1. ScSbSe3, sheet, +1.6% biaxial strain in its plane: LAK (remark: doubtful) CBM depth below vacuum 5.23 eV
2. Hg<sub>2</sub>CdMgSe<sub>4</sub> (space group #25): PBEsol+D3 (remark: doubtful: it includes the strain energy of another functional's geometry) ΔE vs. I-42m order -0.872 meV atom⁻¹
3. CaSr<sub>2</sub>Ba<sub>3</sub>O<sub>6</sub> (space group #5): rMS-RPBEl (remark: doubtful: it includes the strain energy of another functional's geometry) formation energy from the elements -2.49 eV/atom
4. MoW<sub>2</sub>SiC<sub>4</sub> (space group #156), ordering with P3m1 symmetry, 30% of pairs unlike: HSE computed VBM–CBM gap 0.00 eV
5. C<sub>8</sub>H<sub>6</sub>Se<sub>2</sub> (space group #14): PET-OMat-S+D3(BJ) (machine-learned potential) lowest optical-branch frequency at the BZ center (negative for an imaginary mode) 29.34 1/cm
6. Pb6S5 (space group C2/m): TM (remark: doubtful: it includes the strain energy of another functional's geometry) formation energy from the elements -0.45 eV/atom
7. C8H6N2O2Te4 (space group P-1): LDA density of states N(E) averaged over approximately E<sub>F</sub> ± 0.4 eV 0.100 states/eV per atom
8. SrPdS2O (space group Cmcm): PET-OMat-S (machine-learned potential) lowest optical-branch frequency at the BZ center (negative for an imaginary mode) -129.6 1/cm
9. PtAl5 (space group P-3m1): HSE computed VBM–CBM gap 0.00 eV
10. CuCo<sub>4</sub>Se<sub>8</sub> (space group #216), -0.5% equibiaxial strain in (111): GAM density of states N(E) averaged over approximately E<sub>F</sub> ± 0.4 eV 0.707 states/eV per atom, strain energy 0.233 meV atom⁻¹, average in-plane stress (σ<sub>xx</sub> + σ<sub>yy</sub>)/2 (tensile > 0) -0.332 GPa
11. Sn<sub>7</sub>In<sub>2</sub> (space group #162), +1% equibiaxial strain in (0001): GGA-PBEsol density of states N(E) averaged over approximately E<sub>F</sub> ± 0.2 eV 0.454 states/eV per atom, average in-plane stress (σ<sub>xx</sub> + σ<sub>yy</sub>)/2 (tensile > 0) 0.997 GPa
12. Mn2Mo2Cr3Ru (space group Pmmm), at 9 GPa: GGA-PBEsol cell length a 2.935 Å, unit-cell edge length b 4.068 Å, length of lattice vector c 8.189 Å, crystallographic density D<sub>x</sub> 9.491 g/cm³, mean NN distance 2.483 Å, smallest first-neighbour distance of manganese 2.497 Å